Computed values

## reduced-density amorphous InGaZnO₄ (ρ = 4.75 g cm⁻³), O atom (bonded to 1 In and 2 Zn; 2.91 Å from the defect) at interstitial H (charge -1; as H on metal; nearest metals Ga at 1.7 Å, Zn at 1.7 Å, Zn at 3.4 Å, In at 3.6 Å and Zn at 3.6 Å)
r²SCAN results
remark: not checked against measurements; a learned potential made the glass; usually not the lowest form at this charge; without the cell's charged background, about 0.2 eV higher per unit of positive charge; with the core hole its sign may differ
O 1s XPS binding energy shift (initial-state approximation) referenced to the mean of all O sites in the defect-free film: -0.81 eV
change in the atom's initial-state O 1s binding energy on introducing the defect: -0.51 eV